DFT results

Ca5MgTe5S (Cm) | PBEsol | hole effective mass (harmonic mean over directions) 0.372 m_e
antimony trifluoride (P63/mmc) | AM05 (remark: doubtful) | hole effective mass (harmonic mean over directions) 1.835 m_e
C22H12S2 (P21), +4.5% shear strain between [010] and [100] | rVV10 (remark: doubtful: the cells may differ in a second way, such as a distortion that only some of them made, so their differences needn't come from the stated change) | hole effective mass (harmonic mean over directions) 1.563 m_e | strain energy per atom 0.796 meV atom⁻¹
Ga2SeS (P2/m), -0.5% uniaxial strain along [010] | AK13 | hole effective mass (harmonic mean over directions) 0.805 m_e
C2H12Ga2N2 (P21/c), at 8 GPa | LDA | hole effective mass (harmonic mean over directions) 1.353 m_e
mercurous iodide (I4/mmm), at 1 GPa | BEEF-vdW | hole effective mass (harmonic mean over directions) 0.665 m_e
BaNb2O6 (Pmma), -1.2% biaxial strain in the (001) plane | r2SCAN | hole effective mass (harmonic mean over directions) 1.905 m_e | strain energy per atom 4.620 meV atom⁻¹ | mean biaxial stress (tension positive) -4.150 GPa
C6H8P2O4S (P21/m) | r2SCAN+D3(BJ) | hole effective mass (harmonic mean over directions) 0.872 m_e
Cs2InSb (P21/m), +1% uniaxial strain along [010] | r2SCAN | hole effective mass (harmonic mean over directions) 1.268 m_e | strain energy per atom 0.414 meV atom⁻¹ | uniaxial stress (+ tensile, − compressive) 0.261 GPa
Mg2Hf2SnO8 (C2/m) | PBEsol (remark: doubtful) | hole effective mass (harmonic mean over directions) 2.230 m_e
In3GaSe3S (R3m), +2.4% shear strain between [11-20] and [0001] | rev-vdW-DF2 (remark: doubtful: the gap is so narrow that the bands may be inverted) | hole effective mass (harmonic mean over directions) 0.095 m_e
Rb4ZnCdSiSn (Cm) | PBEsol | hole effective mass (harmonic mean over directions) 1.044 m_e
YAgSeTe (R-3m), on the lattice of LaAgSeTe | PBEsol | hole effective mass (harmonic mean over directions) 0.727 m_e
YAl2GaN4 (Cmmm), on the lattice of ScAl2GaN4 | r2SCAN (remark: doubtful) | hole effective mass (harmonic mean over directions) 0.641 m_e
Hg3Mg5S7Se (P3m1) | LDA | hole effective mass (harmonic mean over directions) 0.346 m_e
Te2Se (P63mc), +1.5% uniaxial strain along [0001] | r2SCAN+rVV10 (remark: doubtful) | hole effective mass (harmonic mean over directions) 0.318 m_e
LiCa2AgCl6 (R3) | vdW-DF | hole effective mass (harmonic mean over directions) 3.561 m_e
InAl2P2Sb (Imm2) | r2SCAN | hole effective mass (harmonic mean over directions) 0.326 m_e
C10H2I2O2S2 (C2/c) | rVV10 | hole effective mass (harmonic mean over directions) 1.723 m_e | G_H 5.16 GPa | Hill-averaged Young's modulus 13.78 GPa | Poisson's ratio (Voigt–Reuss–Hill average) 0.334
MgCd3S4 (R3m) | TASK | hole effective mass (harmonic mean over directions) 0.568 m_e
CuCdHgGaSe4 (I-4) | r2SCAN (remark: doubtful: the gap is so narrow that the bands may be inverted) | hole effective mass (harmonic mean over directions) 0.099 m_e
Ba2Lu2O5 (Ima2), +1.5% biaxial strain in the (100) plane, other dimensions held | r2SCAN (remark: doubtful) | hole effective mass (harmonic mean over directions) 0.905 m_e
Sc3O4Br (P4/mmm) | PBEsol (remark: doubtful) | hole effective mass (harmonic mean over directions) 0.929 m_e
Na6SnS4 (P63mc) | PBEsol (remark: doubtful) | hole effective mass (harmonic mean over directions) 1.503 m_e